First-principles data

Within LAK on r2SCAN geometries, an O atom (bonded to 3 In and 1 Ga; 3.27 Å from the defect) at interstitial H (charge -1; as a hydroxyl; nearest metals Zn at 2.4 Å, In at 2.7 Å, Zn at 2.8 Å, In at 2.9 Å and In at 2.9 Å) in low-density non-crystalline InGaZnO4 (mass density 5.24 g/cm³) (remark: such values missed their lab check; a learned potential made the glass; it may ionize in a larger cell; metals trap two of the electrons, and in HSE06 such forms are almost never as stable as charge +1) is found to have a nuclear quadrupole coupling constant C_Q of ¹⁷O of 2.27 MHz.